DFT results

We ran DFT (PBEsol) on InAlSb2 (space group P2/m) (remark: without LO-TO splitting) and found that its ω<sub>max</sub>(Γ) is 244 cm-1.
When ZnPdMg (space group Amm2) is calculated with DFT (PBEsol), the formation energy is -0.49 eV per atom.
When Be2Hg4TeSe5 (space group Cm) (-4.5% biaxial strain in the (001) plane) is calculated with r2SCAN meta-GGA, the mean atomic volume is 24.1 Å³ per atom.
When NbBaP<sub>2</sub>O<sub>8</sub> (space group C2/m) is calculated with r2SCAN meta-GGA, the formation energy is -2.77 eV per atom.
We ran r2SCAN meta-GGA on Cd<sub>2</sub>Pb<sub>4</sub>S<sub>3</sub>Se<sub>3</sub> (space group C2/m) and found that its lowest zone-center optical phonon frequency (negative if imaginary) is -40.62 cm-1.
When GaAlZn<sub>3</sub>CdNa<sub>2</sub>Te<sub>8</sub> (space group P1) is calculated with DFT (PBEsol), the mean atomic volume is 31.6 Å³ per atom.
We ran GW (G₀W₀@PBE) on GaInP<sub>2</sub> (space group P3m1) (P = 1.5 GPa) and found that its calculated E<sub>g</sub> is 1.38 eV. Experiment gives GaInP2 (phase not stated) a band gap of 1.83 eV (p-type).
When Pb<sub>3</sub>SeTe<sub>2</sub> (space group Immm) is calculated with HSE06 hybrid DFT (remark: without LO-TO splitting), the ω<sub>max</sub>(Γ) is 115 cm-1.
We ran DFT (PBEsol) on TiAu5 (space group Cmmm) and found that its density of states N(E) averaged over approximately E<sub>F</sub> ± 0.2 eV is 0.752 states/eV per atom, its near-E<sub>F</sub> spin polarization is 27.50 % and its largest on-site spin moment is 0.446 μ_B.
We ran AM05 on W<sub>3</sub>TaTi<sub>2</sub> (space group Cmmm) and found that its formation energy is 0.03 eV per atom.
When KCs<sub>3</sub>S<sub>2</sub> (space group P-4m2) is calculated with r²SCAN-L, the formation energy is -1.17 eV per atom.
We ran vdW-DF-cx on Zr3CuGa5 (space group P-62m) and found that its density of states N(E) averaged over approximately E<sub>F</sub> ± 0.2 eV is 0.684 states/eV per atom.
When Pd6Au2CdAg3 (space group I4mm) is calculated with rev-vdW-DF2 (remark: doubtful: it includes the strain energy of another functional's geometry), the formation energy is -0.12 eV per atom.
When VTi<sub>3</sub>Si<sub>4</sub> (space group Pmmm) is calculated with DFT (PBEsol), the lowest zone-center optical phonon frequency (negative if imaginary) is 87.06 cm-1.
When GaInSSe (space group Cm) is calculated with r²SCAN-L, the hole effective mass (harmonic mean over directions) is 0.386 mₑ.
We ran DFT (PBEsol) on TlNa<sub>2</sub>KBrCl<sub>3</sub> (space group Pm) (under biaxial strain of -1.5% in the (001) plane) and found that its ΔE vs. the undeformed cell is 1.123 meV/atom and its ⟨σ<sub>∥</sub>⟩ (tension positive) is -0.445 GPa.